Calculated properties

amorphous Ga-Zn mixed oxide with a molar Ga-to-Zn ratio of 1:1, O atom (neighbours Zn at 1.93 Å (which has 4 O), Ga at 1.95 Å (4 O), Zn at 2.07 Å (4 O), Zn at 2.16 Å (4 O)), defect-free, quenched sample 8 by LAK ΔSCF on r2SCAN geometries (remark: not checked against measurements; a learned potential made the glass) => core-electron binding energy shift ΔCEBE of O 1s from the O mean in the defect-free film 0.15 eV
Ge(111):H with one H on every atop site, band of the symmetric Si-C stretch of CH3 bonded to Si (one mode per cell) at the reacting site after the step Ge-H* + SiMe3(NMe2) → Ge-SiMe3* + HNMe2, 1.2 nm² cell by rev-vdW-DF2 (remark: the product may have lower forms) => average bond length for the stretching mode 1.881 Å
gas-phase ion-pair formation e⁻ + Ru(NH2)(hfac)(CO)2 → Ru(hfac)(CO)2⁺ + NH2⁻ + e⁻, hfac: hexafluoroacetylacetonato by r2SCAN-D4//ωB97X-D3(BJ) (remark: not checked against measurements) => thermochemical reaction threshold ΔE(0 K) 10.15 eV
C-doped AlAs (F-43m, 3.4×10²⁰ cm⁻³, 1.56% of Al sites substituted), periodic array of neutral dopants, at the undoped r2SCAN lattice, no spin-orbit coupling by LAK on r2SCAN geometries (remark: not checked against measurements) => total magnetic moment per dopant 0.93 Bohr magnetons, C local moment 0.12 Bohr magnetons, magnetic moment on the neighbours of C 0.18 Bohr magnetons
an extra Si atom in amorphous Mo2C, relaxed from the largest voids, mean over sites by r2SCAN (remark: this method missed its lab check; a learned potential made the glass; other atoms move most in some hops; some hops don't start from their lowest state; single hops understate the barrier to diffusion) => minimum migration energy for one hop 1.14 eV, E_sol at the TS of the minimum-barrier hop (vs. bulk Si) 1.64 eV
gaseous i-Si4H10, name: isotetrasilane by G0W0@ωB97X-D3(BJ)//ωB97X-D3(BJ) => EB of occupied level 1 (numbered from the HOMO, degenerate levels grouped) 10.1 eV, EB of occupied level 2 (numbered from the HOMO, degenerate levels grouped) 11.6 eV, EB of occupied level 3 (numbered from the HOMO, degenerate levels grouped) 12.6 eV, EB of occupied level 4 (numbered from the HOMO, degenerate levels grouped) 12.8 eV, EB of occupied level 5 (numbered from the HOMO, degenerate levels grouped) 13.1 eV, EB of occupied level 6 (numbered from the HOMO, degenerate levels grouped) 15.8 eV
zinc-blende GaP, palladium dopant on a gallium site, net spin 2 μB at charge -1 and 1 μB at charge -2 by DD-r2SCAN (remark: the spin is unsure) => ΔQ (-1/-2) 2.25 amu^½ Å, peak atomic displacement for the -1/-2 charge-state pair 0.10 Å
Co migration along the N-terminated Cu(111)/TiN(111) coincidence interface, matched at 4:3 surface cells, rotated by 30°, TiN strained by -2.4% and -2.4% by RPBE (remark: the same calculation in r2SCAN missed its lab check; an idealized interface) => substitutional Co energy relative to the most stable Co site there 0.00 eV, energy of the Co_Cu–v_Cu pair above the most favourable Co configuration there 0.17 eV
near-interface V_N–H defect in the Al2O3/Al0.25Ga0.75N(0001) stack, 1.5 Å into the Al0.25Ga0.75N from interface 1, the Ga face, (0001), of Al0.25Ga0.75N against Al2O3 by HISS (remark: one site in one model; the defect moves or rebonds away from this site; includes a wider rearrangement of the stack; an unsure charge correction; the passivant doesn't stay bonded at the defect; its depth differs with its charge; not checked against measurements) => dissociation energy for release of a free H atom, defect charge q = +3 in both initial and final states 0.38 eV, dissociation energy for release of a free H atom, defect charge q = +2 in both initial and final states 2.09 eV, binding energy with respect to free atomic hydrogen (positive if favorable) for a Fermi level at the Al0.25Ga0.75N valence band edge 3.70 eV, H binding energy relative to the gas-phase atom (positive when bound, EF midway between the VBM and CBM of Al0.25Ga0.75N) 1.40 eV
hydroxylated hexagonal La2O3(0001) (10.0 OH/nm²), surface O atom (bonded to H and 2 La; donating an H bond to S; 0.1 Å below the adsorbate-free surface's top heavy atom; one of 2 alike) beside reacted H2S (split into SH (on La) and H (on O)), coverage 0.83 per nm² by r2SCAN ΔSCF on r2SCAN+rVV10 geometries (remark: its lab check passed, but had no case like this; one of several forms of this termination; the surface is metastable, as it has a lower form; other products may be lower; a little less sure, as it converged slowly) => O 1s core-level binding energy (CLBE, from the surface's pre-adsorption vacuum level, aligned to one measured peak) 533.59 eV
β-Ga2O3 (C2/m), interstitial C, charge +1, spin 1/2, about C1 symmetry, nucleus: Ga with 6 O at 1.93 to 2.08 Å, 3.2 Å from the atom with the most spin by r2SCAN on HSE06 geometries (remark: this charge is never the stable one) => ⁶⁹Ga quadrupole coupling constant 18.4 MHz, spin density integrated over the atom's Voronoi cell 0.014 electrons
cubic diamond (Fd-3m) with 1.56% substitution of C by As (dopant density 2.8×10²¹ cm⁻³), periodic array of neutral dopants, at the undoped r2SCAN lattice, no spin-orbit coupling by r2SCAN (remark: not checked against measurements) => Fermi energy measured from the bottom of the conduction band for rigid filling of the undoped host bands with as many electrons 0.421 eV, density of states at the Fermi energy for a rigid-band model of the pristine host with equal electron density 1.1e+22 per eV per cm³